First-principles data

1. Mo (space group Im-3m), in shear on (110) along [001], other stresses relaxed: r2SCAN distance between the Mo-Mo neighbours that the load stretches most (at 38.5% shear strain) 3.427 Å